{"compound": "orthorhombic Ti3C2N", "space_group": "#71", "method": "DFT-HSE06", "calculated energy band gap [eV]": 0.00}
{"compound": "W2RuNi", "system": "film, in (100) orientation,, ~8 Å thick ({110} of the parent tetragonal lattice)", "method": "vdW-DF-cx", "density of states within about 0.2 eV of the Fermi energy [states/eV per atom]": 0.820}
{"compound": "trigonal Zr6CoSe2", "space_group": "#157", "system": "neutral cobalt-on-zirconium antisite (Co_Zr) (14-fold site), 27-atom supercell, referenced to the pure elements", "method": "DFT-PBEsol", "energy of formation [eV]": 1.22}
{"compound": "Mg8Bi", "space_group": "I4/mmm", "system": "neutral Bi vacancy, 72-atom cell, Mg-rich", "method": "DFT-HSE06", "remark": "doubtful: it includes the strain energy of another functional's geometry", "energy of formation [eV]": 1.26}
{"compound": "cubic K5Li3O4", "space_group": "#215", "method": "MACE-MPA-0 (machine-learned potential)", "formation enthalpy [eV/atom]": -1.11}
{"compound": "cubic CrSbSe", "space_group": "#198", "method": "DFT-HSE06", "calculated largest eigenvalue gap in the neighborhood of the Fermi level [eV]": 0.957, "calculated energy gap between occupied and unoccupied states [eV]": 0.957, "largest on-site spin moment [Bohr magnetons]": 3.279}
{"compound": "(1 0 0)-oriented orthorhombic CdZn4SeTe4 surface", "space_group": "#44", "system": "4.3 Å thick layer", "method": "rev-vdW-DF2", "valence band maximum below the vacuum level [eV]": 5.50}
{"compound": "trigonal V2W5C2N5", "space_group": "#156", "method": "MS2", "remark": "doubtful: it includes the strain energy of another functional's geometry", "formation enthalpy [eV/atom]": -0.43}
{"compound": "orthorhombic Zr2Co2Al", "space_group": "#71", "method": "EAM (force field)", "volume [A^3/atom]": 16.6}
{"compound": "(1 1 1)-oriented cubic Pd6Zn2B surface", "space_group": "#225", "system": "18.3 Å thick layer", "method": "r²SCAN+D3(BJ)-ATM", "density of states within about 0.2 eV of the Fermi energy [states/eV per atom]": 0.248}
{"compound": "orthorhombic MgVO3", "space_group": "#63", "system": "zinc on the vanadium site (Zn_V), 8.33% Zn-doped", "method": "BEEF-vdW", "total spin moment m_s of the cell [Bohr magnetons]": 8.999, "largest on-site spin moment [Bohr magnetons]": 0.974}
{"compound": "(1 0 0)-oriented tetragonal BaFeSi3 surface", "space_group": "#107", "system": "6.4 Å thick layer", "method": "HISS", "density of states within about 0.2 eV of the Fermi energy [states/eV per atom]": 0.187, "spin polarization near the Fermi level [%]": 6.62, "largest on-site spin moment [Bohr magnetons]": 2.851}
{"compound": "(1 1 0)-oriented tetragonal HfZrAg2 surface", "space_group": "#99", "system": "12.1 Å thick layer", "method": "r²SCAN+SOC", "density of states within about 0.2 eV of the Fermi energy [states/eV per atom]": 0.645}
{"compound": "(1 1 0)-oriented orthorhombic TaPt surface", "space_group": "#51", "system": "8.7 Å thick layer", "method": "DFT-r2SCAN", "surface formation energy [J/m²]": 2.79}
{"compound": "GdP5", "space_group": "P21/m", "method": "TASK", "magnetization M [μB per atom]": 1.17}
{"compound": "2H-barium nickelate", "system": "molybdenum on the nickel site (Mo_Ni), site fraction 1/6", "method": "PBEsol+SOC", "total spin moment m_s of the cell [Bohr magnetons]": 1.999, "largest on-site spin moment [Bohr magnetons]": 0.618, "highest atom-resolved orbital moment m_L in absolute value [Bohr magnetons]": 0.047}
{"compound": "tetragonal AuCu2AlS4", "space_group": "#121", "system": "zinc on the aluminum site (Zn_Al), site fraction 1/4", "method": "DFT-r2SCAN", "a [angstrom]": 5.380, "cell length c [angstrom]": 10.51, "average distance from the dopant site to its 4 nearest neighbors [angstrom]": 2.304, "atomic volume change ΔΩ/Ω_0 [%]": -0.127}
{"compound": "RbK4CuSb2", "space_group": "R-3m", "system": "neutral Rb vacancy, 32-atom cell, from the pure elements", "method": "MACE-MPA-0 (machine-learned potential)", "energy of formation [eV]": 0.18}
{"compound": "cubic Mn2CoAl", "space_group": "#216", "system": "lithium on the manganese site (Li_Mn) (next to 4 Co and 4 Mn), site fraction 1/16", "method": "BEEF-vdW", "total spin moment m_s of the cell [Bohr magnetons]": 56.07, "largest on-site spin moment [Bohr magnetons]": 3.303}
{"compound": "WZ indium phosphide", "system": "niobium on the indium site (Nb_In), site fraction 1/18", "method": "SOGGA", "remark": "doubtful: the moment doesn't fit the electron count, so bands are partly filled on this k-mesh", "total spin moment m_s of the cell [Bohr magnetons]": 1.87, "largest on-site spin moment [Bohr magnetons]": 1.058}
{"compound": "monoclinic Hg8S6TeSe", "space_group": "#6", "method": "DFT-HSE06", "remark": "doubtful: it includes the strain energy of another functional's geometry", "energy of mixing ΔE_mix (reference states: Hg4S3Se and Hg4S3Te, both in space group Pmn21) [meV/atom]": 1.836}
{"compound": "monoclinic Mg4In3Ga2", "space_group": "#12", "method": "DFT-r2SCAN", "density of states within about 0.2 eV of the Fermi energy [states/eV per atom]": 0.387}
{"compound": "tetragonal SrMgPt2Zn", "space_group": "#119", "system": "neutral zinc-on-magnesium antisite (Zn_Mg), 25-site supercell", "method": "optB88-vdW", "density of states within about 0.4 eV of the Fermi energy [states/eV per atom]": 0.353}
{"compound": "Ru3Ta3Ni2", "space_group": "P4mm", "method": "DFT-PBEsol", "density of states within about 0.4 eV of the Fermi energy [states/eV per atom]": 1.050}
{"compound": "tetragonal NaAgC2", "space_group": "#123", "method": "DFT-PBEsol", "volume [A^3/atom]": 18.2}
{"compound": "(1 1 0)-oriented half-Heusler HfPtPb surface", "system": "9.1 Å thick layer", "method": "TASK", "vacuum work function [eV]": 3.58}
{"compound": "D03 Fe3Ga", "space_group": "Fm-3m", "system": "In substituting for Fe (next to 4 Fe and 4 Ga), 1 in 24", "method": "SevenNet-l3i5 (machine-learned potential)", "ΔE_sub [eV]": 1.84}
{"compound": "Ru3RhPt2", "space_group": "P3m1", "system": "(11-20) surface, 4.1 Å film", "method": "r²SCAN+D3(BJ)", "remark": "doubtful", "density of states within about 0.2 eV of the Fermi energy [states/eV per atom]": 1.523}
{"compound": "monoclinic Zr3MoRu2Si3", "space_group": "#8", "system": "hafnium on the zirconium site (Hf_Zr) (site 1 of 2), site fraction 1/9", "method": "DFT-HSE06", "ΔE_sub [eV]": 0.08}
{"compound": "(0 0 1)-oriented orthorhombic Ru5AuGa6 surface", "space_group": "#71", "system": "12.7 Å thick layer", "method": "TM", "density of states within about 0.2 eV of the Fermi energy [states/eV per atom]": 0.694}
{"compound": "monoclinic CoI3", "space_group": "#12", "system": "2D slab, 3 ML", "method": "DFT-HSE06", "calculated energy band gap [eV]": 1.72}
{"compound": "cubic MoCoGa", "space_group": "#216", "system": "vanadium on the molybdenum site, site fraction 1/8", "method": "DFT-HSE06", "remark": "doubtful: it includes the strain energy of another functional's geometry", "ΔE_sub [eV]": -0.17}